## ordered Mg0.25Zn0.75O (11-20) surface (space group P3m1), 4.9 Å thick film
r²SCAN results
electron affinity χ: 3.68 eV

## ordered In0.5Ga0.5Se (space group P3m1), isolated sheet, 2-layer-thick film
PBE+D3(BJ) results
mean nearest-neighbor separation: 2.573 Å
thickness d from the bottommost to the topmost atom: 13.30 Å
mean interlayer distance: 8.179 Å

## SnSiGe2 (space group R3m)
PBE results
volume per atom: 26.0 Å^3/atom

## CsCl-type cobalt aluminide (110) surface, 5.9 Å thick film
PET-OMat-S (machine-learned potential) results
surface formation energy: 2.10 J m-2

## MnCr2S4 (space group I41/amd)
LDA results
a-axis lattice constant: 6.848 Å
lattice constant c: 9.685 Å

## ordered In0.5Ga0.5As (100) surface (space group C2), 14.8 Å thick film
PBE results
surface formation energy: 0.49 J m-2

## ordered Si0.5Ge0.5 (space group P-3m1)
PBE0 results
theoretical width of the largest electronic gap close to EF: 1.579 eV
theoretical electronic gap between occupied and empty levels: 1.579 eV
experimental value: Si0.5Ge0.5 (alloy, amorphous): optical gap = 1.43 eV (film, hydrogenated a-Si,Ge:H, about 50 at.% Ge, magnetron sputtered, Tauc plot)

## copper, film, in (110) orientation,, roughly 9 Å in thickness, outermost Cu sites occupied by Pd
PBEsol results
theoretical bandgap energy: 0.00 eV

## ordered Sr0.5Ca0.5H2 (space group Pmc21)
PBEsol results
bulk modulus: 45 GPa

## α-cristobalite SiO2 (space group P41212)
HSE06@PBE results
theoretical width of the largest electronic gap close to EF: 7.429 eV
theoretical electronic gap between occupied and empty levels: 7.429 eV
experimental value: SiO2 (hexagonal, P3121): band gap = 8.9 eV (direct)

## ordered Zn0.5Cd0.5S0.75Se0.25 (space group Amm2)
PBE results
D_calc: 4.630 g/cm3
mean nearest-neighbor separation: 2.439 Å
a-axis lattice constant: 4.034 Å
lattice constant b: 8.120 Å
lattice constant c: 11.62 Å
mean nearest-neighbour (NN) distance of zinc for a coordination number of 4: 2.411 Å

## YScPt2Bi2 (space group P-4m2), point defect Sb_{Bi} (site 2 of 2), 1/8 substitution
r²SCAN results
theoretical electronic gap between occupied and empty levels: 0.000 eV